{"formula": "an isolated pair of neutral Cl and Kr atoms", "case": "lowest electronic state found, head-on collision, by centre-of-mass energy", "xc": "scalar-relativistic PBE0", "remark": "not checked against measurements", "r_min at 1 eV [Å]": 2.236, "r_min at 3 eV [Å]": 1.983, "r_min at 10 eV [Å]": 1.666, "r_min at 30 eV [Å]": 1.356, "r_min at 100 eV [Å]": 1.054, "r_min at 300 eV [Å]": 0.779}
{"formula": "electron attachment to an isolated GeO(OH)2 molecule with dissociation into neutral GeO(OH) and the OH⁻ anion", "xc": "CCSD(T)//ωB97X-D3(BJ)", "remark": "not checked against measurements", "thermochemical threshold at 0 K [eV]": 2.25}
{"formula": "10-cation-layer free-standing (11-20) slab of hexagonal wurtzite ZnO (P63mc)", "case": "29 Å² surface cell, 3 HF added to each of the top and bottom faces", "xc": "LDA on r²SCAN+rVV10 geometries", "remark": "not checked against measurements", "surface energy (mean of both faces, relative to the crystal and free HF at 0 K) [J m⁻²]": -1.44, "total energy referenced to the bulk P63mc wurtzite crystal and isolated HF molecules (T = 0 K) [meV per cation]": -261.6, "binding energy per adsorbed HF relative to the pristine film (negative for favorable binding) [eV]": -1.610}
{"formula": "non-crystalline In–Ga–Zn oxide with [In]:[Ga]:[Zn] = 3:2:1", "case": "In atom (bonded to 5 O; to 6 O without the defect; 2.49 Å from the defect) at interstitial H (charge -1; as H on metal; nearest metals Ga at 1.6 Å, In at 2.5 Å, In at 2.7 Å, Ga at 3.2 Å and Ga at 3.3 Å)", "xc": "LAK on r²SCAN geometries", "remark": "such values missed their lab check, which had only other elements; a learned potential made the glass; usually not the lowest form at this charge; includes a lasting rearrangement of the glass", "C_Q (e²qQ/h) of ¹¹⁵In [MHz]": 175}
{"formula": "tetragonal perovskite barium metatitanate", "case": "Ba-site Hf (HfBa)", "xc": "DD-RSH-CAM", "remark": "the perfect host is probably unstable at 0 K", "nearest-neighbour distance d_NN of Hf (neighbour: O), charge +2 [Å]": 2.01, "hafnium displacement from the lattice site in the +2 charge state [Å]": 0.88, "nearest-neighbour distance d_NN of Hf (neighbour: O), charge +1 [Å]": 2.01, "hafnium displacement from the lattice site in the +1 charge state [Å]": 0.87}
{"formula": "Si52N56H16 model of Si-rich a-SiN:H with 13% hydrogen content", "case": "reaction Si-Si + H2O → Si-OH + H-Si of one molecule with one Si-Si bond, one scissile bond of 2.6 Å chosen for a low-energy transition state, 2 N and 2 Si around the attacked Si, 1 N and 3 Si around the leaving Si at 109°, 112° and 126° to the scissile bond", "xc": "r²SCAN on r²SCAN+rVV10 geometries", "remark": "barely checked against measurements; the glass is a bond-switching model; probably about 0.2 eV too low, to judge by coupled cluster on molecules", "barrier height ΔE‡ relative to the infinitely separated molecule and glass [eV]": 0.33, "transition-state energy above the molecule's lowest state beside the bond [eV]": 0.85}
{"formula": "the gas-phase dissociation SnF4(NCMe) → SnF4 + MeCN", "case": "NCMe: acetonitrile", "xc": "PBE0-D3(BJ)//ωB97X-D3(BJ)", "remark": "not checked against measurements", "ΔE_diss(0 K) [eV]": 0.76}
{"formula": "bare Al(111)", "case": "recoil ejection of Al from the surface, kick along the outward normal to the Al atom, which has 9 Al-Al bonds to the surface and is outermost, 0.83 nm² cell at 0 K, one trajectory after a recoil of 4.55 eV", "xc": "r²SCAN molecular dynamics", "outward normal displacement of Al at t = 81.32 fs [Å]": 3.55, "outward normal displacement of Al at t = 102.86 fs [Å]": 4.08}
{"formula": "a-Al2O3-coated a-InGaZn4O7", "case": "interstitial H (charge +1; 1.1 Å into the amorphous Al2O3 from the interface; nearest its centre are H at 0.0 Å, O at 1.0 Å and O at 1.9 Å) in a stack", "xc": "PBEsol on HSE06 geometries", "remark": "atoms' shifts narrowly missed their lab check; one small model of the interface", "initial-state contribution to the defect-induced Al 2p binding-energy shift ΔE_B of an individual atom 2.6 Å from the defect center (algebraically higher of 2 distinct shifts at that distance) [eV]": 0.79, "change in initial-state O 1s binding energy caused by the defect at one atom 2.6 Å from its centre [eV]": 0.42, "initial-state O 1s BE shift due to the defect for the atom with the lower of 2 distinct values 2.7 Å from its center [eV]": 0.26, "initial-state contribution to the defect-induced O 1s binding-energy shift ΔE_B of an individual atom 2.7 Å from the defect center (algebraically higher of 2 distinct shifts at that distance) [eV]": 0.47, "change in initial-state Zn 2p binding energy caused by the defect at one atom 2.8 Å from its centre [eV]": 0.37, "change in initial-state Al 2p binding energy caused by the defect at one atom 2.9 Å from its centre [eV]": 0.50}
{"formula": "a-Al2O3-coated a-In3GaZn2O8", "case": "O atom (bonded to 1 Ga at 1.88 Å, 2 Zn at 1.95 to 2.05 Å and 1 In at 2.31 Å; 5.3 Å from the defect's centre; 6.9 Å into the amorphous In3GaZn2O8 from the interface) at an O vacancy with added 2 F (charge 0; 6.6 Å into the amorphous In3GaZn2O8 from the interface) in a stack", "xc": "r²SCAN ΔSCF on HSE06 geometries", "remark": "atoms' shifts narrowly missed their lab check; one small model of the interface; includes a wider rearrangement of the stack", "change in the same atom's O 1s binding energy on introducing the defect [eV]": 0.66}
{"formula": "monoclinic HfO2", "sg": "P21/c", "case": "C on O's site, threefold O site, charge +4, C relaxed off the site, like an interstitial beside a vacancy, no free-carrier scattering, 1e20 defects/cm³", "xc": "HSE06 (partly with r²SCAN force constants) + T-matrix and Boltzmann transport", "remark": "the same calculation in r2SCAN missed its lab check on dopants that give free carriers; the host's anharmonic force constants fit less well than usual", "mean phonon-defect scattering rate at 1.5 THz (mass perturbation only) [ns⁻¹]": 0.00057, "mean phonon-defect scattering rate at 2 THz (mass perturbation only) [ns⁻¹]": 0.0017, "mean phonon-defect scattering rate at 3 THz (mass perturbation only) [ns⁻¹]": 0.0084, "mean phonon-defect scattering rate at 4 THz (mass perturbation only) [ns⁻¹]": 0.054, "mean phonon-defect scattering rate at 6 THz (mass perturbation only) [ns⁻¹]": 0.97, "mean phonon-defect scattering rate at 8 THz (mass perturbation only) [ns⁻¹]": 14}
{"formula": "non-crystalline In–Ga–Zn oxide with [In]:[Ga]:[Zn] = 2:1:2", "case": "O atom (bonded to 1 In, 1 Ga and 2 Zn at 1.98 to 2.21 Å), sample 3, generated by quenching, no defect introduced", "xc": "r²SCAN with semicore states", "remark": "such values missed their lab check; a learned potential made the glass", "¹⁷O QCC (C_Q) [MHz]": 1.64}
{"formula": "gas-phase electron-impact dissociative ionization e + Mo(C4H6)(CO)3 → Mo(C4H6)(CO)2⁺ + CO + 2e", "case": "ligand: butadiene", "xc": "B2GP-PLYP-D3(BJ)//ωB97X-D3(BJ)", "remark": "not checked against measurements; a ground state's spin is unsure", "thermochemical threshold at 0 K [eV]": 9.24}
{"formula": "(0001)-oriented β-Si3N4 with surface concentrations of 6.0 × 10¹⁴ NH2/cm² and 6.0 × 10¹⁴ NH/cm²", "case": "Hf atom (in Cl2H2HfN; bonded to N and 2 Cl, and to 4 N of the surface) of the adsorbed product of the step N-HfCl3* + NH3 → N-HfCl2(NH2)* + HCl (earlier: HfCl4 binds at N-H and loses Cl as HCl), adsorption density 0.67 nm⁻²", "xc": "PBEsol ΔSCF on r²SCAN+rVV10 geometries", "remark": "not checked against measurements; the product may have lower forms; less sure for a transition metal in a compound", "shift in Hf 4f7/2 core ionisation energy relative to hafnium attached to 4 Cl in HfCl4 gas [eV]": -4.35}
{"formula": "the gas-phase dissociative electron attachment e⁻ + Ir(OH)3 → Ir(OH)2⁻ + OH", "xc": "r²SCAN-D4//ωB97X-D3(BJ)", "remark": "not checked against measurements", "thermochemical threshold at 0 K [eV]": 1.58}
{"formula": "Cu in place of one Al atom 2.8 Å below the Al-terminated RuAl(100) surface", "xc": "r²SCAN+rVV10 on rescaled rev-vdW-DF2 geometries", "remark": "the same calculation in rev-vdW-DF2 missed its lab check on pure metals", "E_sub (Cu replacing Al, solid Cu and Al as references) [eV]": 2.27, "segregation energy E_seg with respect to the same type of site at a depth of 5.8 Å (negative if this site is favoured) [eV]": -0.23}
{"formula": "F dopant at the O site of amorphous In-Zn-O with cation ratio In:Zn = 1:3", "case": "average over sites", "xc": "r2SCAN", "remark": "a learned potential made the glass; not checked against measurements; the sites that gave a value needn't be typical", "reaction energy ΔE for V_O (charge 0) + ½F2 → filled site (charge +1) with E_F at the conduction band minimum (negative if favourable) [eV]": -4.93, "reaction energy ΔE for V_O (charge +2) + ½F2 → filled site (charge +1) with E_F at the conduction band minimum (negative if favourable) [eV]": -4.07}
{"formula": "sinoite (disilicon dinitride oxide)", "case": "Si-site Ti (TiSi), charge -1, spin 1/2, about C1 symmetry, nucleus: O with 1 Si at 1.59 Å and 1 Ti at 1.84 Å, 1.84 Å from the atom with the most spin", "xc": "DD-PBE0 on HSE06 geometries", "isotropic ¹⁷O HFCC [MHz]": 5.54, "uniaxial hyperfine constant b of the oxygen-17 nucleus (A∥ = a + 2b) [MHz]": 1.36, "¹⁷O quadrupole coupling constant [MHz]": -2.44, "spin density integrated over the atom's Voronoi cell [electrons]": 0.011}
{"formula": "Al(Me-amd)Cl adsorbed on Al/Rh-terminated RhAl(110)", "case": "Me-amd: N,N'-dimethylacetamidinate", "xc": "rev-vdW-DF2", "remark": "this method missed its lab check", "E_f [Al(s)/CH4(g)/NH3(g)/HCl(g)/H2(g) references] [eV]": 0.28}
{"formula": "clean Si(001)-(2×1) apart from the reaction site", "case": "reaction SiHCl* → SiH* + Cl* (decomposition of an adsorbed fragment; the group's Cl moves to a surface Si atom that is two bonds from its site) bridging the two atoms of one dimer (Si and Si), 2.36 nm² surface cell", "xc": "RPBE//r²SCAN+rVV10", "remark": "r2SCAN+rVV10 missed its lab check on barriers", "forward activation energy [eV]": 0.79, "reverse activation barrier E_a(rev) [eV]": 0.64}
{"formula": "B2 Co1 Ta1", "sg": "Pnma", "case": "r2SCAN cell and atomic positions, with c > a > b", "xc": "r2SCAN", "(ρ₀λ)_a, constant mean free path [×10⁻¹⁶ Ω m²]": 35.3, "(ρ₀λ)_b, constant mean free path [×10⁻¹⁶ Ω m²]": 28.0, "resistivity–mean free path product for transport along c, constant-λ approximation [×10⁻¹⁶ Ω m²]": 26.5, "resistivity × mean free path (constant MFP, based on direction-averaged conductivity) [×10⁻¹⁶ Ω m²]": 29.5}
{"formula": "clean (0001) surface of ruthenium", "case": "(cyclopentadienyl)tris(dimethylamido)hafnium adsorbed on a full inhibitor layer of trimethoxy(propyl)silane (bound by Si(nPr)(OMe)3 → SiC6H15O3* + ½ H2; 1.9 per nm²), less one molecule per cell,, lateral cell area 1.57 nm², under 10 Pa of gas", "xc": "transition-state theory on rev-vdW-DF2//r²SCAN+rVV10", "remark": "not checked against measurements; with estimated vibrations", "log₁₀ of the equilibrium fractional surface coverage of the undissociated molecule at 250 °C, reactions excluded": -2.3}
{"formula": "(101)-oriented alpha-cristobalite SiO2 with 4.9 Q3 Si-OH surface sites per nm²", "case": "band of the O-H stretch of OH bonded to Si (the higher in wavenumber of 2 such; one mode per cell) at the reacting site after the step O-Hf(C5H5)(NMe2)2* → O-HfH(C5H5)(NMe2)* + MeN=CH2 (earlier: HfCp(NMe2)3 binds at O-H and loses NMe2 as HNMe2), cell area 1.6 nm²", "xc": "PBEsol", "remark": "not checked against measurements; the product may have lower forms", "IR intensity per cell with the field normal to the surface [km/mol]": 330}
{"formula": "a-In-Zn-O (cation ratio In:Zn = 1:2)", "case": "O atom (bonded to 1 In and 2 Zn at 1.95 to 2.05 Å), sample 2, generated by quenching, no defect introduced", "xc": "HSE06 on r²SCAN geometries", "remark": "such values missed their lab check; a learned potential made the glass", "¹⁷O QCC (C_Q) [MHz]": 2.54}